Computed values

Compound  System  Method  Electronic density of states near the Fermi level (within about 0.2 eV) [states/eV per atom]
(110) Heusler ScPd2In surface  slab thickness = 6.9 Å  hybrid DFT (HSE06)  0.465